Computed values

r²SCAN+rVV10 run on a single Cu adatom at an A step (with a square microfacet) of Os(0001) finished: energy change for attachment to the step from the lower terrace, relative to the terrace site = -0.994 eV
RPBE run on single Zn adatom at an A step (with a square microfacet) of Cu(111) finished: energy change for attachment to the step from the lower terrace, relative to the terrace site = -0.372 eV
RPBE run on a single Ta adatom at a close-packed step of Nb(110) (remark: the slab's magnetism may be an artefact) finished: energy change for attachment to the step from the lower terrace, relative to the terrace site = -1.256 eV
PBEsol run on Ag adatom at a close-packed Pt(100) step finished: energy change for attachment to the step from the lower terrace, relative to the terrace site = -0.174 eV
PBEsol run on single Sb adatom at an A step (with a square microfacet) of Hf(0001) finished: energy change for attachment to the step from the lower terrace, relative to the terrace site = -0.718 eV
r²SCAN+rVV10 run on single Ti adatom at a close-packed step of fcc Co(100) finished: energy change for attachment to the step from the lower terrace, relative to the terrace site = -0.739 eV
RPBE run on Mn adatom at a close-packed V(110) step (remark: functionals disagree on its spin) finished: energy change for attachment to the step from the lower terrace, relative to the terrace site = -0.437 eV
r²SCAN+rVV10 run on single Al adatom at an A-type step on Al(111) with Mg in every other edge site (remark: the adatom is metastable, as it's lower once it enters or rearranges the surface; the added element's arrangement is assumed) finished: energy change for attachment to the step from the lower terrace, relative to the terrace site = -0.725 eV
r²SCAN+rVV10 run on single Ag adatom at an A step (with a square microfacet) of Rh(111) (remark: the slab's magnetism may be an artefact) finished: energy change for attachment to the step from the lower terrace, relative to the terrace site = -0.696 eV
PBEsol run on single Bi adatom at an A step (with a square microfacet) of Ru(0001) finished: energy change for attachment to the step from the lower terrace, relative to the terrace site = -1.026 eV
PBEsol run on a single Rh adatom at a B step (with a triangular microfacet) of Ag(111) (remark: the adatom is metastable, as it's lower once it enters or rearranges the surface) finished: energy change for attachment to the step from the lower terrace, relative to the terrace site = -1.051 eV
RPBE run on isolated W adatom at the B-type step (triangular microfacet) on Ir(111) (remark: the adatom is metastable, as it's lower once it enters or rearranges the surface) finished: energy change for attachment to the step from the lower terrace, relative to the terrace site = -0.846 eV
r²SCAN+rVV10 run on single Mg adatom at an A step (with a square microfacet) of Au(111) (remark: the adatom is metastable, as it's lower once it enters or rearranges the surface) finished: energy change for attachment to the step from the lower terrace, relative to the terrace site = -0.794 eV
PBEsol run on isolated Ti adatom at the B-type step (triangular microfacet) on Pd(111) (remark: the adatom is metastable, as it's lower once it enters or rearranges the surface; the program warned about an electronic state) finished: energy change for attachment to the step from the lower terrace, relative to the terrace site = -0.980 eV
r²SCAN+rVV10 run on Mg adatom at a close-packed Ni(100) step finished: energy change for attachment to the step from the lower terrace, relative to the terrace site = -0.385 eV